Calculated properties

| compound | space group | system | method | remark | E_vac − E_CBM [eV] |
|---|---|---|---|---|---|
| GaAsO₄ | C222₁, orthorhombic | (110) slab, 5.0 Å thick layer | DFT-LDA | - | 5.09 |
| Tl2HgSnTe4 | I-42m | (100) surface, 4.2 Å film | DFT (PBEsol) | - | 4.58 |
| Mg₂AgAlS₄ | I4̄2m, tetragonal | (100) slab, 8.5 Å thick layer | r2SCAN+rVV10 | - | 4.56 |
| Cs₂InCrI₆ | Fm3̄m, cubic | (110) slab, 8.3 Å thick layer | DFT (PBEsol) | not the ground state | 4.50 |
| In₂Al₃Sb₅ | I4̄m2, tetragonal | (100) slab, 4.5 Å thick layer | DFT (r2SCAN) | - | 3.62 |
| PtS₂ | Fd3̄m, cubic | (001) slab, 12.5 Å thick layer | TPSS | - | 5.34 |
| gray As | - | atomically thin sheet, 2 layers thick | r2SCAN+D4 | - | 4.06 |
| antifluorite Li₂S | - | (110) slab, 16.0 Å thick layer | DFT (r2SCAN) | - | 1.67 |
| FrNaH₂ | P4/nmm, tetragonal | (100) slab, 13.5 Å thick layer | DFT (PBEsol) | - | 1.15 |
| LiZrRhSn | F4̄3m, cubic | (110) slab, 9.0 Å thick layer | HISS+SOC | - | 2.97 |
| Zn₂Ge₃O₈ | - | (100) slab, thickness: approx. 10 Å, indexing: ordered cell, substitution: Mg for outermost Zn | DFT-LDA | - | 3.02 |
| HfW2O8 | P-3m1 | sheet, 3 layers | DFT-LDA | - | 5.38 |
| WTe₂ | P6̄m2, hexagonal | atomically thin sheet, 1 monolayer | hybrid DFT (HSE06) | - | 3.52 |
| MgAl₂GeO₆ | C2/c, monoclinic | (100) slab, 7.9 Å thick layer | DFT (r2SCAN) | - | 3.95 |
| Pb₃S₂I₂ | - | (110) slab, thickness: approx. 12 Å, indexing: ordered cell, substitution: Sn for outermost Pb | HSEsol | - | 3.64 |
| ZnBi₂F₈ | C2/m, monoclinic | (010) slab, 11.0 Å thick layer | WC | doubtful: the cell may not be fully relaxed | 3.28 |